{"compound": "Fe14AlGe", "space_group": "Cmmm", "method": "r2SCAN", "log moment slope with log volume": 0.62, "hydrostatic bulk modulus [GPa]": 164}